Computed values

* Zr3Se5Te in P3m1: rVV10 elastic constant C33 44.53 GPa, elastic constant C44 11.40 GPa, Poisson's ratio (Hill average) 0.243
* Mg4Au2In in R-3m: GGA-PBEsol elastic constant C33 92.30 GPa, elastic constant C44 23.54 GPa, Poisson's ratio (Hill average) 0.348, longitudinal speed of sound in a polycrystal 3.570 km/s, transverse speed of sound in a polycrystal 1.725 km/s, elastic Debye temperature 212.6 K
* Ti5W3 in P4/mmm: GGA-PBEsol elastic constant C33 202.9 GPa, elastic constant C44 34.65 GPa, Poisson's ratio (Hill average) 0.375, longitudinal speed of sound in a polycrystal 4.613 km/s, transverse speed of sound in a polycrystal 2.061 km/s, elastic Debye temperature 275.1 K
* ScZrSnC in P-3m1, no. 164: HSE elastic constant C33 222.7 GPa, elastic constant C44 74.81 GPa, Poisson's ratio (Hill average) 0.230, longitudinal speed of sound in a polycrystal 6.025 km/s, transverse speed of sound in a polycrystal 3.567 km/s, elastic Debye temperature 448.7 K